Simulation summary

Task: estimate the r2SCAN result for substitutional copper (Cu_Ga) with additional hydrogen near the a-SiO2/a-InGaZnO4 heterointerface (2.8 Å into the amorphous InGaZnO4 from interface 1) (remark: one site in one model; includes a wider rearrangement of the stack; not checked against measurements).
Answer: passivation reaction energy (negative if exothermic) exchanging atoms with H2 molecules (Fermi level at mid-gap of amorphous InGaZnO4) -1.83 eV

Q: What does HSE06 give for B on Si's site with added H near the interface of nitrided SiO2 on 4H-SiC(11-20) (1.9 Å into the 4H-SiC from interface 1) (remark: one site in one model; not checked against measurements)?
A: The passivation reaction energy (negative if exothermic) exchanging atoms with H2 molecules (Fermi level at mid-gap of 4H-SiC) is -0.96 eV.

Task: estimate the HSE06 result for a Si dangling bond (backed by three N) with added H near the interface of Si3N4 on the polar faces of GaN (1.0 Å into the amorphous Si3N4 from interface 2, the N face, (000-1), of GaN against Si3N4) (remark: one site in one model; a lower structure may be missing; a form with H as a separate proton is probably lower; not checked against measurements).
Answer: passivation reaction energy (negative if exothermic) exchanging atoms with H2 molecules (Fermi level at mid-gap of GaN) -0.23 eV

Q: What does HISS give for an O vacancy with added H near the Al2O3/Al0.25Ga0.75N(0001) interface (0.8 Å into the amorphous Al2O3 from interface 1, the Ga face, (0001), of Al0.25Ga0.75N against Al2O3) (remark: one site in one model; a nearby site is lower; a lower state of another sort isn't counted; a lower structure may be missing; not checked against measurements)?
A: The passivation reaction energy (negative if exothermic) exchanging atoms with H2 molecules (Fermi level at mid-gap of Al0.25Ga0.75N) is -0.71 eV.